{"formula": "Br₃F₃N₃P₃", "sg": "Cmc2₁", "xc": "r2SCAN+rVV10", "phosphorus 3p occupation number per atom": 1.4, "band center ε_3p − E_VBM of occupied P states [eV]": -5.90, "nitrogen 2p occupation number per atom": 4.3, "band center ε_2p − E_VBM of occupied N states [eV]": -2.85, "bromine 4p occupation number per atom": 5.1, "band center ε_4p − E_VBM of occupied Br states [eV]": -1.60}